Simulation summary

Compound  Symmetry  System  Functional  Result
Ni3Sn2Sb2  C2/m  -1% biaxial strain in the (001) plane  PET-OMat-S (machine-learned potential)  strain energy 1.625 meV atom⁻¹; average in-plane normal stress (+ tensile, − compressive) -1.393 GPa
LuPbAsI2  P-6m2  -  rVV10  E_form -0.60 eV per atom
hafnium tin oxide (HfSnO₄)  Cmmm  -  PET-OMat-S (machine-learned potential)  mean atomic volume 12.7 Å³ per atom
Nb4AlC3  P63/mmc  -0.75% uniaxial strain along [1-100]  r²SCAN  electronic density of states near the Fermi level (within about 0.4 eV) 0.275 states/eV per atom